First-principles data

Q: What does HSE06 (partly with r2SCAN force constants) + T-matrix and Boltzmann transport give for a substitutional As impurity at the Ga site in α-Ga₂O₃ (charge +2, no free-carrier scattering, 1e20 defects/cm³, averaged over directions) (remark: the same calculation in r2SCAN missed its lab check on dopants that give free carriers)?
A: The lattice thermal conductivity κL at 300 K in the mass-only approximation for defect scattering is 14.7 W/m·K.

Task: estimate the transition-state theory on rev-vdW-DF2//r2SCAN+rVV10 result for the reaction N-H* + Ru(EtCp)2 → N-Ru(EtCp)* + EtCpH (Ru(EtCp)2 = bis(ethylcyclopentadienyl)ruthenium) on a-Si₃N₄ with 4.3 NH₂/nm² and 4.3 NH/nm² (1.16 nm² cell, gas at 10 Pa) (remark: this method missed its lab check on sticking probabilities; a higher saddle may lie on the way; a lower path may exist; its edge-sharing tetrahedra may be unusually reactive; one patch of a glass that a learned potential made; the slab has a lower form).
Answer: log10 of the reverse rate constant in s⁻¹ at 250 °C 9.4 and log10 γ (γ = reaction probability per collision) at 250 °C -20.7

Task: estimate the r2SCAN+rVV10 result for the band of the antisymmetric Si-H stretch of SiH2 bonded to Ge and Si (mixed with the Si-H stretch of SiH2 bonded to Si; one mode per cell) at the reacting site after the step Si2H6(g) → Si2H5* + H* (at the two atoms of one dimer (bare Si and bare Ge)) on clean (2 × 1) Si(001) surface (2.4 nm² cell) (remark: the product may have lower forms).
Answer: mean length of the bonds involved in the stretch 1.485 Å, Cartesian IFC between the bonded atoms in the bond direction 16.8 eV/Å² and contribution of the assigned motion to the band 78 %

Q: What does DFT (r2SCAN) give for the Ia-3 phase of In₂O₃ in which niobium substitutes for 6.25% of the indium atoms (1.9×10²¹ dopants per cm³) (periodic array of neutral dopants, site beside 6 O, at the undoped r2SCAN lattice, site symmetry 2, no spin-orbit coupling) (remark: the same calculation in HSE06 missed its lab check; another form is close in energy, and other methods may prefer it)?
A: The computed change in Eg on adding as many electrons to the undoped host in jellium is -0.041 eV, the blue shift of the absorption edge of the undoped host at the same electron concentration in jellium is 1.685 eV, the electron optical effective mass (undoped host, same electron concentration, jellium background) is 0.462 m_e and the unscreened plasma energy Ep of the undoped host with an equal conduction-electron density on a uniform positive background is 2.39 eV.

Q: What does PBEsol ΔSCF on r2SCAN+rVV10 geometries give for a C atom (bonded to 3 H and Al; one of 3 alike) of intact adsorbed AlMe3 on AlN(0001), with NH2 on three in four of the top Al atoms and NH3 on the rest (coverage 1.00 per nm²) (remark: not checked against measurements; the slab has an unscreened polarization field)?
A: The C 1s core-level shift (CLS) referenced to C coordinated by 3 H and Al in the free AlMe3 molecule is -2.42 eV.

Task: estimate the RPBE//rev-vdW-DF2 result for the reaction Ru(Me-amd)* + O* → Ru* + CH3NC(CH3)(O)NCH3* on Ru(10-11) (Me-amd: N,N'-dimethylacetamidinate) (remark: this method puts whole depositions too far uphill).
Answer: reaction energy E_rxn, non-interacting separate adsorbates 0.76 eV

Task: estimate the DFT (r2SCAN) result for an O atom (bonded to 3 In and 1 Zn; to 4 In without the defect; 3.85 Å from the defect) at interstitial H (charge +1; as a hydroxyl; nearest metals Ga at 2.4 Å, In at 2.5 Å, Zn at 2.6 Å, In at 2.6 Å and Zn at 3.0 Å) in amorphous In-Ga-Zn oxide (In:Ga:Zn = 2:1:1) (remark: such values missed their lab check; a learned potential made the glass).
Answer: nuclear quadrupole coupling constant C_Q of ¹⁷O -3.78 MHz and ηQ 0.57

Task: estimate the vdW-DF2 result for TiCl₄ on unpassivated, bare Ir(111) (coverage 0.98 per nm², intact) (remark: the same calculation in r2SCAN+rVV10 missed its lab check).
Answer: electronic adsorption energy ΔE_ads, exothermic negative -0.96 eV

Task: estimate the DFT-PBEsol result for amorphous Re₂Al (a-Re₂Al) (melt-quenched) (remark: not fully relaxed; a learned potential made the glass).
Answer: typical Al–Al NN distance 2.66 Å, typical Al–Re distance (closest Re to each Al) 2.57 Å and typical Re–Re NN distance 2.54 Å

Q: What does r2SCAN+rVV10 give for the reaction C3H9OSi* + H2O → C3H10OSi + OH* at a full inhibitor layer of (diethylamino)trimethylsilane (bound by SiMe3(NEt2) + H* → SiC3H9* + C4H11N; 2.5 per nm²) on OH-terminated amorphous HfO₂ (6.7 OH nm⁻²) (1.19 nm² cell) (remark: this method missed its lab check on layers' densities and losses; one patch of a glass that a learned potential made)?
A: The activation energy Ea referenced to the adsorbed state is 0.80 eV, the energy of the transition state with respect to the separated reactants is 0.00 eV, the ΔE_rxn (separated reactants → adsorbed products) is -0.03 eV, the overall reaction energy, separated reactants to separated products is 0.42 eV and the by-product desorption energy is 0.46 eV.

Q: What does DFT (r2SCAN) give for a Zn atom (bonded to 4 O at 1.91 to 1.95 Å) in InGaZnO₄ (amorphous, quench rate = 270 K/ps) (defect-free, quenched sample 3) (remark: such values missed their lab check; a learned potential made the glass)?
A: The zinc-67 quadrupolar coupling C_Q is 13.0 MHz and the ηQ is 0.45.

Task: estimate the harmonic transition-state theory on rev-vdW-DF2 result for the reaction AlH(iPr-amd)* → Al(iPr-amd)* + H* on Cu(111) (iPr-amd: N,N'-diisopropylacetamidinate) (remark: this method missed its lab check on barriers).
Answer: log10 kf(200 °C) in s⁻¹ 12.8, log10 kf(300 °C) in s⁻¹ 12.9, log10 kf(400 °C) in s⁻¹ 13.0 and 300 °C reverse rate constant per site at unit coverages, log10(k/s⁻¹) 11.7

Q: What does rev-vdW-DF2 give for the reaction Cu(hfac)2(g) + 2 [Al(N(CH3)2)3]2(g) + 4 H2(g) → CuAl2(s) + 2 Al(N(CH3)2)2(hfac)(g) + 8 HN(CH3)2(g) (hfac: hexafluoroacetylacetonate) (remark: this method missed its lab check, putting depositions too far uphill)?
A: The electronic energy of reaction is 0.41 eV, the ΔrG at 200 °C, pi = 1 bar for every gas is -2.42 eV, the ΔrG at 300 °C, pi = 1 bar for every gas is -3.12 eV and the ΔrG at 400 °C, pi = 1 bar for every gas is -3.80 eV.

Task: estimate the vdW-DF2 result for Al(NMe2)3 adsorbed on bare Rh(111) (coverage 1.01 per nm², intact) (remark: the same calculation in r2SCAN+rVV10 missed its lab check; counts from the monomer, though the vapour can be largely dimers).
Answer: electronic adsorption energy ΔE_ads, exothermic negative -1.98 eV

Task: estimate the PBEsol on rescaled r2SCAN geometries result for a freestanding 1.17 nm thick membrane with (110) surface orientation, made of cubic Ta (space group Im3̄m) (5 atomic layers, with 6.5 O atoms/nm² adsorbed in an ordered layer on the top face, 300 K, current along [1-1-1]) (remark: not checked against measurements).
Answer: Sharvin conductance per unit width with EF shifted by -0.2 eV 15.6 G₀/nm, Sharvin conductance per unit width with EF shifted by -0.1 eV 15.7 G₀/nm, Sharvin conductance per unit width with EF shifted by +0.1 eV 15.2 G₀/nm and Sharvin conductance per unit width with EF shifted by +0.2 eV 14.6 G₀/nm

Q: What does LAK on r2SCAN geometries give for an O atom (bonded to 3 In; to 4 In without the defect; 2.74 Å from the defect) at an O vacancy (charge +2; the missing O was bonded to 3 In; nearest metals In at 2.5 Å, In at 2.7 Å, In at 2.8 Å, In at 2.9 Å and In at 3.6 Å) in a-In₂O₃ (remark: such values missed their lab check; a learned potential made the glass)?
A: The nuclear quadrupole coupling constant C_Q of ¹⁷O is 4.78 MHz.

Q: What does B2GP-PLYP-D3(BJ)//ωB97X-D3(BJ) give for gaseous Sb(NMe2)3 (name: tris(dimethylamido)antimony) (remark: not checked against measurements)?
A: The vertical IE is 7.40 eV and the adiabatic IP is 7.08 eV.

Task: estimate the optB88-vdW//r2SCAN+rVV10 result for (cyclopentadienyl)tris(dimethylamido)hafnium adsorbed on a full inhibitor layer of HCOOH (bound by HCOOH + OH* → CHO2* + H2O; 4.1 per nm²) on OH-terminated amorphous SiO₂ (4.1 OH nm⁻²) (1.45 nm² cell) (remark: not checked against measurements; one patch of a glass that a learned potential made; the slab has a lower form).
Answer: molecular adsorption energy, E(surface + molecule) − E(surface) − E(molecule) -0.89 eV

Q: What does DD-PBE0 on HSE06 geometries give for a substitutional W impurity at the Si site in 4H-SiC (4H polytype, charge +1, spin 1/2, on the quasi-cubic site of Si, about Cs symmetry, nucleus: W with 4 C at 1.98 to 2.01 Å, part of the defect and with the most spin) (remark: transition-metal guests' couplings missed their lab check; the orbital term is left out, and may be large; the isotropic part lacks core polarization)?
A: The ¹⁸³W anisotropic HFCC (A∥ − A_iso)/2 is 24.7 MHz.

Q: What does dielectric-dependent range-separated hybrid r2SCAN give for Mo_S in freestanding 1L MoS₂ (2H phase, biaxial strain ε = −2%) (remark: such values missed their lab check)?
A: The transition level ε(1+/0) measured from the VBM is 0.97 eV, the transition level ε(1+/0) measured down from the CBM is 2.04 eV, the vacuum-aligned ε(+1/0) is -5.61 eV, the transition level ε(0/1-) measured from the VBM is 1.97 eV, the transition level ε(0/1-) measured down from the CBM is 1.05 eV and the vacuum-aligned ε(0/-1) is -4.61 eV.

Task: estimate the RPBE//rev-vdW-DF2 result for the loss of one F atom from adsorbed CH₃F to the Mo(111) surface, leaving CH₃* and F*.
Answer: activation energy (Ea) relative to the adsorbed reactant state 0.90 eV and ETS − E(gas-phase reactant) 0.87 eV

Q: What does DD-r2SCAN give for Co on Si's site in Si2N2O (space group Cmc21) (in its lowest form at each charge) (remark: not checked against measurements)?
A: The transition level ε(1-/2-) measured from the VBM is 4.30 eV, the pressure derivative of the (-1/-2) level position above the valence-band maximum is 30 meV/GPa and the rate of change with pressure of EC − ET for the (-1/-2) level is 33 meV/GPa.

Task: estimate the r2SCAN+rVV10 result for layered hexagonal AlN (layers constrained to be planar) co-doped with 2.08% Mg on the cation sublattice and 2.08% O on the anion sublattice (stress-free, one quasi-random Al47MgN47O cell).
Answer: mean atomic charge of Al from Bader analysis 2.53 e, mean atomic charge of Mg from Bader analysis 1.71 e, mean atomic charge of N from Bader analysis -2.53 e and mean atomic charge of O from Bader analysis -1.79 e

Task: estimate the ωB97M(2)//ωB97M-V result for the gas-phase reaction RhCl(PF3)2 + H2 → RhH(PF3)2 + HCl (remark: not checked against measurements; the saddle lies below the separated products; oxidative addition wasn't searched).
Answer: enthalpy of activation at 298 K (one step, relative to separated reactants) 15.5 kJ mol⁻¹